Simulation summary

At the DFT-HSE06 level, rock-salt BaO (+4.5% shear strain between [001] and [110]) shows a mean nearest-neighbor separation of 2.765 Å, a d_min(Ba–first shell) of 2.765 Å and a longest Ba bond length in the first coordination shell of 2.765 Å.
At the DFT-r2SCAN level, B3 MgSe (+1.2% shear strain between [001] and [110]) shows a mean nearest-neighbor separation of 2.568 Å, a d_min(Se–first shell) of 2.568 Å and a longest Se bond length in the first coordination shell of 2.575 Å.
According to r2SCAN+rVV10, AlBN2 in Cm (+1.5% biaxial strain in the (001) plane, other dimensions held) has a mean nearest-neighbor separation of 1.594 Å, a d_min(N–first shell) of 1.500 Å and a longest N bond length in the first coordination shell of 1.527 Å.
At the DFT-r2SCAN level, BeZnTe2 in R3m, rhombohedral (+4.5% biaxial strain in the (0001) plane, other dimensions held) shows a mean nearest-neighbor separation of 2.557 Å, a d_min(Te–first shell) of 2.467 Å and a longest Te bond length in the first coordination shell of 2.679 Å.
According to DFT-r2SCAN, IrGe2 in Fm-3m, cubic (on the lattice of IrSn2) has a mean nearest-neighbor separation of 2.758 Å and a ⟨d⟩ from the Ge site to its 4 NNs of 2.758 Å.
According to DFT-r2SCAN, CaHN in I4mm, tetragonal (on the lattice of SrHN) has a mean nearest-neighbor separation of 1.473 Å and a ⟨d⟩ from the Ca site to its 10 NNs of 2.679 Å.
At the DFT-r2SCAN level, Mo2IrSi3 in P4/mmm, tetragonal (+3% biaxial strain in the (110) plane, other dimensions held) shows a mean nearest-neighbor separation of 2.610 Å, a d_min(Ir–first shell) of 2.648 Å and a longest Ir bond length in the first coordination shell of 2.700 Å.
At the DFT-r2SCAN level, Hg5Se2Te3 in R3m, rhombohedral (+1.5% uniaxial strain along [1-100], other dimensions held) shows a mean nearest-neighbor separation of 2.766 Å, a d_min(Se–first shell) of 2.680 Å and a longest Se bond length in the first coordination shell of 2.760 Å.
According to DFT-r2SCAN, K2MgGeSe4 in I-42m (+3.6% biaxial strain in the (110) plane, other dimensions held) has a mean nearest-neighbor separation of 2.688 Å, a d_min(Mg–first shell) of 2.659 Å and a longest Mg bond length in the first coordination shell of 2.661 Å.
According to DFT-r2SCAN, GaAl4As2N3 in C2, monoclinic (on the lattice of GaAl4P2N3) has a mean nearest-neighbor separation of 1.997 Å and a ⟨d⟩ from the As site to its 4 NNs of 2.354 Å.
At the DFT-r2SCAN level, YAlN2 in P3m1, trigonal (+3% uniaxial strain along [1-100], other dimensions held) shows a mean nearest-neighbor separation of 1.988 Å, a d_min(Al–first shell) of 1.858 Å and a longest Al bond length in the first coordination shell of 2.137 Å.
According to DFT-HSE06, Ba2ZnO3 in Immm (on the lattice of Sr2ZnO3) has a mean nearest-neighbor separation of 2.175 Å and a ⟨d⟩ from the Ba site to its 7 NNs of 2.629 Å.
At the DFT-r2SCAN level, CsSn2F5 in I4/mmm, tetragonal (on the lattice of CsPb2F5) shows a mean nearest-neighbor separation of 2.396 Å and a ⟨d⟩ from the Sn site to its 5 NNs of 2.354 Å.
According to DFT-PBEsol, Pt2Cu2Al in I4/mmm, tetragonal (on the lattice of Co2Cu2Al) has a mean nearest-neighbor separation of 2.382 Å and a ⟨d⟩ from the Pt site to its 8 NNs of 2.481 Å.
According to DFT-r2SCAN, ScAl2N3 in I-4m2, tetragonal (-2.25% uniaxial strain along [100], other dimensions held) has a mean nearest-neighbor separation of 1.923 Å, a d_min(N–first shell) of 1.891 Å and a longest N bond length in the first coordination shell of 2.065 Å.
According to DFT-PBEsol, SnPbSi2O8 in Cmm2, orthorhombic (on the lattice of SnGeSi2O8) has a mean nearest-neighbor separation of 1.788 Å and a ⟨d⟩ from the Pb site to its 6 NNs of 2.050 Å.
According to DFT-r2SCAN, Sc2ZrN3 in Immm, orthorhombic (-1.5% uniaxial strain along [010], other dimensions held) has a mean nearest-neighbor separation of 2.224 Å, a d_min(N–first shell) of 2.224 Å and a longest N bond length in the first coordination shell of 2.274 Å.
At the DFT-r2SCAN level, AlCu in Cmcm, orthorhombic (on the lattice of SnCu) shows a mean nearest-neighbor separation of 2.619 Å and a ⟨d⟩ from the Al site to its 7 NNs of 2.787 Å.
At the DFT-r2SCAN level, AgCdSbO4 in I-4, tetragonal shows a mean nearest-neighbor separation of 1.998 Å and a ⟨d⟩ from the Cd site to its 4 NNs of 2.190 Å.
According to DFT-r2SCAN, Ca2Ga3 in Immm, orthorhombic (on the lattice of Ca2Al3) has a mean nearest-neighbor separation of 2.887 Å and an average Ga-site bond length (first coordination sphere) of 2.676 Å.
According to DFT-r2SCAN, AuInGa2 in P4/mmm, tetragonal (on the lattice of AuInSn2) has a mean nearest-neighbor separation of 2.999 Å and a ⟨d⟩ from the Ga site to its 13 NNs of 3.270 Å.
At the DFT-r2SCAN level, Ta2AuMg in P4/mmm (on the lattice of Ta2AuAl) shows a mean nearest-neighbor separation of 2.860 Å and a ⟨d⟩ from the Mg site to its 12 NNs of 2.886 Å.
At the DFT-r2SCAN level, Ba2OTe in P4/nmm, tetragonal (on the lattice of Sr2OTe) shows a mean nearest-neighbor separation of 2.686 Å and an average Ba-site bond length (first coordination sphere) of 2.532 Å.
According to DFT-r2SCAN, InGa5PSb5 in P3m1, trigonal (on the lattice of InGa5PAs5) has a mean nearest-neighbor separation of 2.438 Å and a ⟨d⟩ from the Sb site to its 4 NNs of 2.502 Å.
At the DFT-r2SCAN level, HfZr5Rh4Cu2 in I4mm, tetragonal (+4.5% biaxial strain in the (110) plane, other dimensions held) shows a mean nearest-neighbor separation of 2.878 Å, a d_min(Cu–first shell) of 2.850 Å and a longest Cu bond length in the first coordination shell of 3.531 Å.
According to DFT-r2SCAN, Mg5Li in P-62m (on the lattice of Mg5Zn) has a mean nearest-neighbor separation of 3.051 Å and a ⟨d⟩ from the Li site to its 12 NNs of 3.073 Å.
At the DFT-HSE06 level, 2-MnP4 (+2% biaxial strain in the (010) plane, other dimensions held) shows a mean nearest-neighbor separation of 2.220 Å, a d_min(P–first shell) of 2.201 Å and a longest P bond length in the first coordination shell of 2.362 Å.
According to DFT-PBEsol, Co4NiPd3Si4 in I-42m, tetragonal (on the lattice of Pt4NiPd3Si4) has a mean nearest-neighbor separation of 2.327 Å and an average Co-site bond length (first coordination sphere) of 2.254 Å.
According to DFT-HSE06, AgMn2GaTe4 in I-42m (on the lattice of AgMn2InTe4) has a mean nearest-neighbor separation of 2.730 Å and a ⟨d⟩ from the Ga site to its 4 NNs of 2.672 Å.
According to DFT-PBEsol, PbTiO3 in R3m (on the lattice of PbHfO3) has a mean nearest-neighbor separation of 1.975 Å and a ⟨d⟩ from the Ti site to its 6 NNs of 2.075 Å.
At the DFT-r2SCAN level, YCu4Ag in F-43m, cubic (on the lattice of YPd4Ag) shows a mean nearest-neighbor separation of 2.778 Å and a ⟨d⟩ from the Cu site to its 6 NNs of 2.646 Å.
At the DFT-r2SCAN level, FeCN2 in R-3m, rhombohedral (on the lattice of MnCN2) shows a mean nearest-neighbor separation of 1.484 Å and a ⟨d⟩ from the Fe site to its 6 NNs of 2.236 Å.